Computed values

r2SCAN+rVV10 run on antiperovskite Sc3InN finished: electronic density of states near the Fermi level (within about 0.2 eV) = 0.469 states/eV per atom
HSE12s run on cubic CuHf3N4 (space group Pm-3m) finished: electronic density of states near the Fermi level (within about 0.2 eV) = 0.245 states/eV per atom, G_Hill = 153.9 GPa, Hill-averaged Young's modulus = 388.0 GPa, c11 = 486.5 GPa, c12 = 161.8 GPa, c44 = 148.6 GPa
AM05 run on tetragonal AgAu (space group P4/nmm) finished: electronic density of states near the Fermi level (within about 0.2 eV) = 0.291 states/eV per atom
HSE12s run on tetragonal TaIrRhIn (space group I-4m2) finished: electronic density of states near the Fermi level (within about 0.2 eV) = 0.080 states/eV per atom
DFT-r2SCAN run on VMoSi4 (space group C2/m) finished: electronic density of states near the Fermi level (within about 0.2 eV) = 0.333 states/eV per atom, direction-averaged Drude plasma frequency = 3.655 eV, mean ρ0 × λ over crystal directions = 16.98 10⁻¹⁶ Ω m²
HISS+SOC run on RhIn6 (space group P4/mmm), on the lattice of NiIn6 finished: electronic density of states near the Fermi level (within about 0.2 eV) = 0.460 states/eV per atom
DFT-PBEsol run on hexagonal HfZr2MoN4 (space group P-6m2) finished: electronic density of states near the Fermi level (within about 0.2 eV) = 0.513 states/eV per atom, G_Hill = 123.7 GPa, Hill-averaged Young's modulus = 324.4 GPa, c11 = 463.2 GPa, c12 = 206.8 GPa, c13 = 178.3 GPa
DFT-PBEsol run on tetragonal TiPtAl5 (space group P4/mmm) finished: electronic density of states near the Fermi level (within about 0.2 eV) = 0.488 states/eV per atom, G_Hill = 56.19 GPa, Hill-averaged Young's modulus = 146.0 GPa, c11 = 217.2 GPa, c12 = 50.39 GPa, c13 = 91.96 GPa
WC+SOC run on Hf2RuCu (space group Fm-3m) finished: electronic density of states near the Fermi level (within about 0.2 eV) = 0.737 states/eV per atom, mean Fermi velocity ⟨vF⟩ = 3.543 10⁵ m/s
DFT (LDA) run on tetragonal SrMgPdGe2 (space group I-4m2) finished: electronic density of states near the Fermi level (within about 0.2 eV) = 0.345 states/eV per atom
SCAN+rVV10 run on tetragonal Co2AgSi2 (space group P4/mbm), on the lattice of Co2CuSi2 finished: electronic density of states near the Fermi level (within about 0.2 eV) = 0.270 states/eV per atom
DFT-r2SCAN run on trigonal HfTa3C2As2 (space group P3m1) finished: electronic density of states near the Fermi level (within about 0.2 eV) = 0.235 states/eV per atom
DFT (LDA) run on cubic MoNiCuAl (space group F-43m) finished: electronic density of states near the Fermi level (within about 0.2 eV) = 1.314 states/eV per atom, mean Fermi velocity ⟨vF⟩ = 2.121 10⁵ m/s, largest single-site spin moment (m_max) = 0.000 μ_B
DFT (LDA) run on cubic Nb3Mo (space group Fm-3m) finished: electronic density of states near the Fermi level (within about 0.2 eV) = 0.994 states/eV per atom, mean Fermi velocity ⟨vF⟩ = 6.121 10⁵ m/s
DFT-r2SCAN run on tetragonal IrCu8 (space group I4/mmm), -1.5% uniaxial strain along [110] finished: electronic density of states near the Fermi level (within about 0.2 eV) = 0.423 states/eV per atom, energy difference ΔE with respect to the unstrained lattice = 0.609 meV per atom, applied uniaxial stress (σ > 0 for tension) = -1.049 GPa
HSEsol run on rhombohedral Pd3Se2 (space group R32), at 2.5 GPa finished: electronic density of states near the Fermi level (within about 0.2 eV) = 0.271 states/eV per atom